Computed values

F6MgMnRb2 (Fm-3m), FM | DFT-r2SCAN | formation energy per atom: -3.31 eV per atom